| Crystal | Symmetry | Method | Result |
|---|---|---|---|
| Rb3SmDy2Se6 | C2/m | r2SCAN+rVV10 | effective mass of electrons along the crystallographic b axis 0.46 m_0; me* along a 0.46 m_0; conduction-band effective mass normal to the (001) plane 0.69 m_0 |
| Zr10GeSb6 | P-31m | DFT (r2SCAN) | density of states at the Fermi level 0.59 per eV per atom |